[r²SCAN+SOC] Nb-W compound NbW3 (P42/mmc): density of states within about 0.2 eV of the Fermi level = 0.613 states/eV per atom
[DFT-LDA] MgLa2Al (P4/mmm): density of states within about 0.2 eV of the Fermi level = 0.916 states/eV per atom, mean Fermi velocity = 2.880 10⁵ m/s
[HSE06 hybrid DFT] W-Mo-Sn compound WMoSn (I4/mmm), -1% biaxial strain parallel to (001): density of states within about 0.2 eV of the Fermi level = 0.214 states/eV per atom, energy relative to the unstrained cell = 4.828 meV/atom, mean in-plane stress, positive in tension = -3.836 GPa
[r²SCAN+SOC] yttrium gold silicide YAu2Si2 (I4/mmm): density of states within about 0.2 eV of the Fermi level = 0.232 states/eV per atom
[MS-B86bl] magnesium palladium phosphide MgPd5P (P4/mmm): density of states within about 0.2 eV of the Fermi level = 0.363 states/eV per atom
[TPSS] Nb-Ti-Zn-In compound NbTiZnIn (P4mm), at the lattice parameters of HfTiZnIn: density of states within about 0.2 eV of the Fermi level = 0.715 states/eV per atom, mean Fermi velocity = 2.957 10⁵ m/s
[LDA+U+SOC] Hf-Pd-Ag compound Hf2PdAg (P4/mmm), at the lattice parameters of Lu2PdAg: density of states within about 0.2 eV of the Fermi level = 1.128 states/eV per atom
[HSEsol] W-Ag-Cu compound WAg2Cu (I4/mmm): density of states within about 0.2 eV of the Fermi level = 0.519 states/eV per atom, mean Fermi velocity = 4.271 10⁵ m/s
[DFT (PBEsol)] Y-Rh-In-Ga compound YRhInGa4 (P4/mmm): density of states within about 0.2 eV of the Fermi level = 0.275 states/eV per atom, shear modulus (Hill average) = 48.05 GPa, Young's modulus (Hill average) = 123.4 GPa, elastic constant C11 = 168.5 GPa, elastic constant C12 = 49.54 GPa, elastic constant C13 = 62.93 GPa
[DFT (PBEsol)] Nb-Co-Al compound NbCo3Al2 (P4/mmm): density of states within about 0.2 eV of the Fermi level = 0.519 states/eV per atom, shear modulus (Hill average) = 113.4 GPa, Young's modulus (Hill average) = 287.4 GPa, elastic constant C11 = 342.5 GPa, elastic constant C12 = 126.6 GPa, elastic constant C13 = 147.4 GPa
[LDA (VWN)] TiCuIn (P63/mmc): density of states within about 0.2 eV of the Fermi level = 0.904 states/eV per atom
[HSE06 hybrid DFT] ZrPtGa5 (P4/mmm): density of states within about 0.2 eV of the Fermi level = 0.264 states/eV per atom
[HISS] Ca2ZnSi (Amm2): density of states within about 0.2 eV of the Fermi level = 0.340 states/eV per atom, mean Fermi velocity = 5.013 10⁵ m/s
[r2SCAN meta-GGA] Ba-Ag-Sn compound BaAg2Sn2 (I4/mmm), +1.5% biaxial strain parallel to (100), zero out-of-plane strain: density of states within about 0.2 eV of the Fermi level = 0.368 states/eV per atom, energy relative to the unstrained cell = 4.879 meV/atom, mean in-plane stress, positive in tension = 1.841 GPa
[HSE06 hybrid DFT] Sr-Rh-Zn compound Sr2RhZn (Amm2): density of states within about 0.2 eV of the Fermi level = 0.482 states/eV per atom, mean Fermi velocity = 4.438 10⁵ m/s
[MS2] L12 TiIr3, -2% biaxial strain parallel to (111): density of states within about 0.2 eV of the Fermi level = 0.618 states/eV per atom, mean Fermi velocity = 5.074 10⁵ m/s, energy relative to the unstrained cell = 29.21 meV/atom, mean in-plane stress, positive in tension = -17.10 GPa
[DFT-LDA] SnCd4Se2Te3 (R3m): density of states within about 0.2 eV of the Fermi level = 0.139 states/eV per atom
[r2SCAN meta-GGA] zirconium monogermanide (ZrGe) (Cmcm), +3% biaxial strain parallel to (001): density of states within about 0.2 eV of the Fermi level = 0.344 states/eV per atom, mean Fermi velocity = 4.338 10⁵ m/s, energy relative to the unstrained cell = 23.22 meV/atom, mean in-plane stress, positive in tension = 6.314 GPa
[LDA (VWN)] Pt4AuCu (P4/mmm): density of states within about 0.2 eV of the Fermi level = 1.251 states/eV per atom
[HSE06 hybrid DFT] scandium aluminum gallium nitride Sc4AlGaN2 (P-6m2), at the lattice parameters of Sc4InGaN2: density of states within about 0.2 eV of the Fermi level = 0.427 states/eV per atom
[DFT (PBEsol)] Co-Ag-Sn compound CoAgSn4 (P4/mmm): density of states within about 0.2 eV of the Fermi level = 0.501 states/eV per atom, shear modulus (Hill average) = 22.84 GPa, Young's modulus (Hill average) = 62.53 GPa, elastic constant C11 = 113.4 GPa, elastic constant C12 = 78.15 GPa, elastic constant C13 = 58.70 GPa
[DFT (PBEsol)] Pt-Cd compound PtCd (P4/nmm): density of states within about 0.2 eV of the Fermi level = 0.473 states/eV per atom, Drude plasma energy (mean over directions) = 6.209 eV, Drude plasma energy (in the basal plane) = 6.554 eV, Drude plasma energy (along c) = 5.453 eV, resistivity times mean free path, ρλ (mean over directions) = 9.791 10⁻¹⁶ Ω m², resistivity times mean free path, ρλ (in the basal plane) = 8.378 10⁻¹⁶ Ω m²
[HSE06 hybrid DFT] Cr-Rh compound CrRh4 (I4/mmm): density of states within about 0.2 eV of the Fermi level = 0.703 states/eV per atom
[SOGGA] Hf-Zr-Zn compound HfZr2Zn3 (P4/mmm): density of states within about 0.2 eV of the Fermi level = 0.235 states/eV per atom
[DFT (PBEsol)] Be1 Cd1 H1 P1 (P3m1): density of states within about 0.2 eV of the Fermi level = 0.171 states/eV per atom, mean Fermi velocity = 4.931 10⁵ m/s, shear modulus (Hill average) = 23.47 GPa, Young's modulus (Hill average) = 63.16 GPa, elastic constant C11 = 128.4 GPa, elastic constant C12 = 85.12 GPa
[AM05] molybdenum chromium boride MoCrB2 (Amm2): density of states within about 0.2 eV of the Fermi level = 0.598 states/eV per atom, mean Fermi velocity = 4.009 10⁵ m/s
[AM05] silver silicide Ag2Si (R-3m): density of states within about 0.2 eV of the Fermi level = 0.234 states/eV per atom
[DFT-LDA] Y2Sc2Ge2N (I4/mmm): density of states within about 0.2 eV of the Fermi level = 0.774 states/eV per atom
[vdW-DF3-opt2] La-Zn-Ga compound La4Zn3Ga (R-3m): density of states within about 0.2 eV of the Fermi level = 1.069 states/eV per atom
[LDA (VWN)+SOC] Zr2NbB6 (P6/mmm): density of states within about 0.2 eV of the Fermi level = 0.211 states/eV per atom
[r²SCAN+SOC] C1 Ge4 (R3m), +1% biaxial strain parallel to (0001): density of states within about 0.2 eV of the Fermi level = 0.087 states/eV per atom, energy relative to the unstrained cell = 2.261 meV/atom, mean in-plane stress, positive in tension = 1.939 GPa
[sX-LDA] Al3 Au1 Cu1 Ni1 Zr3 (P-6): density of states within about 0.2 eV of the Fermi level = 0.457 states/eV per atom